First-principles data

BaMg7O8 (#187) by DFT-r2SCAN → hole eff. mass (directional harmonic avg.) 1.317 m₀
GeNTi2 (#166) by DFT-r2SCAN → lowest zone-centre optic mode frequency (negative when imaginary) 121.4 cm^-1
BGaN2 (#8) by DFT (LDA) (remark: doubtful: it includes the strain energy of another functional's geometry) → ΔH_f -1.05 eV atom⁻¹
Lu3ScZn2In2 (I4mm) by PET-OMAD-S (machine-learned potential) → atomic volume 21.6 A^3/atom